1. SiC (F-43m), O on Si's site at the antiphase boundary on (110), after sliding sideways from the ideal structure, charge 0: r2SCAN μ(O) at the nearest site to the fault plane 0.00 μ_B, μ(O) far from the fault 0.01 μ_B